Within DFT-r2SCAN, interstitial H (charge -1; with two electrons trapped on metals) in amorphous In-Ga-Zn oxide (In:Ga:Zn = 3:1:1) (remark: not checked against measurements; a learned potential made the glass; without the cell's charged background, about 0.2 eV higher per unit of positive charge; with the core hole its sign may differ; most sites may ionize in a larger cell; most sites include a lasting rearrangement of the glass; most sites are probably less stable than at charge +1) is found to have a mean of 15 per-site averages of the initial-state O 1s XPS binding energy shift for non-hydroxyl oxygen within 4 Å of the defect, with respect to the same atoms in its absence of -0.05 eV, an initial-state O 1s binding energy shift (averaged over non-hydroxyl O within 4 Å of the defect, relative to the same atoms in the defect-free structure, minimum of 15 sites) of -0.18 eV and an initial-state chemical shift of the O 1s binding energy (average for O up to 4 Å from the defect, OH groups excluded, relative to their own defect-free values, upper end of the range over 15 sites) of 0.08 eV.

Within DFT-r2SCAN, an O atom (bonded to 3 In and 1 Zn; 3.30 Å from the defect) at an O vacancy (charge +2; the missing O was bonded to 1 In, 1 Ga and 2 Zn; nearest metals Zn at 1.9 Å, Ga at 2.0 Å, In at 2.0 Å, Zn at 2.7 Å and Zn at 3.7 Å) in amorphous In-Ga-Zn oxide (In:Ga:Zn = 2:1:1) (remark: not checked against measurements; a learned potential made the glass; includes a lasting rearrangement of the glass; without the cell's charged background, about 0.2 eV higher per unit of positive charge; with the core hole its sign may differ) is found to have an O 1s BE shift (initial state only) vs. mean O BE of the defect-free film of 0.45 eV and a change in the atom's initial-state O 1s binding energy on introducing the defect of 0.18 eV.